Simulation summary

Formula & Space group & Case & Theory & Remark & Result \\
\hline
sodium plumbite & No. 15 & - & rSCAN & doubtful & hole effective mass (harmonic mean over directions) 6.293 m_0 \\
HfSSe & No. 156 & (0001) biaxial strain, ε = +1% & PBE+D3(BJ) & - & volume 23.2 Å³/atom \\
MnFePtPd & No. 47 & - & GGA-PBEsol & not the ground state; doubtful: it includes the strain energy of another functional's geometry & enthalpy of formation -0.11 eV/atom \\
PbGeCO$_6$ & No. 3 & - & GGA-PBE & - & volume 14.3 Å³/atom \\